First-principles data

Crystal & Space group & Case & Theory & Remark & Result \\
\hline
NbSi2 & P6422 & (10-11) surface, outer planes as cut: NbSi/Si/Si2/Si at depths of 0.0/0.5/1.2/1.8 Å & optB88-vdW//rev-vdW-DF2 & not checked against measurements & surface energy (at mid-range chemical potentials) 2.24 J/m² \\
slab model of the tetragonal Hf0.5Zr0.5O2 (110) surface (P42/nmc, free-standing, 6 cation layers) & - & Miller indices referred to a 3.6 × 3.6 × 5.2 Å cell, alternating Hf and Zr planes, 1 O each replaced by 2 F per surface per 26 Å² cell & one-shot HSE06 on r2SCAN+rVV10 orbitals and geometries & this method missed its lab check; it may have no barrier to the lower form; only metastable; the k-mesh can miss a band edge & ionisation energy (from the bulk band edge, face with the higher vacuum level) 9.32 eV; ionisation energy (from the bulk band edge, face with the lower vacuum level) 9.26 eV \\